orthorhombic BiSbTe in Pnma, temperature: 300 K by r²SCAN+rVV10 → frequency below which heat is carried in 100 nm grains (50%) 41 cm-1, frequency below which heat is carried in 100 nm grains (90%) 116 cm-1
tetragonal AgGaSnSe₄ in I-4, temperature: 300 K by r²SCAN+rVV10 → frequency below which heat is carried in 100 nm grains (50%) 31 cm-1, frequency below which heat is carried in 100 nm grains (90%) 65 cm-1
rhombohedral Co₃B₇O₁₃I in R3c, temperature: 300 K by r²SCAN+U → frequency below which heat is carried in 100 nm grains (50%) 116 cm-1, frequency below which heat is carried in 100 nm grains (90%) 387 cm-1
tetragonal Mg₂MnO₄ in P4₁22, temperature: 600 K by r²SCAN+U → frequency below which heat is carried in 100 nm grains (50%) 115 cm-1, frequency below which heat is carried in 100 nm grains (90%) 274 cm-1
tetragonal SrAu₂S₂ in I4₁/amd, temperature: 300 K by r²SCAN+rVV10 → frequency below which heat is carried in 100 nm grains (50%) 39 cm-1, frequency below which heat is carried in 100 nm grains (90%) 88 cm-1
tetragonal La₂CuN₂F₂ in I4/mmm, temperature: 600 K by r2SCAN → frequency below which heat is carried in 100 nm grains (50%) 87 cm-1, frequency below which heat is carried in 100 nm grains (90%) 268 cm-1
orthorhombic DyCuS₂ in Pnma, temperature: 300 K by r2SCAN → frequency below which heat is carried in 100 nm grains (50%) 44 cm-1, frequency below which heat is carried in 100 nm grains (90%) 123 cm-1
BiSiTe3 in P-31m, at 300 K by r²SCAN+rVV10 → frequency below which heat is carried in 100 nm grains (50%) 31 cm-1, frequency below which heat is carried in 100 nm grains (90%) 83 cm-1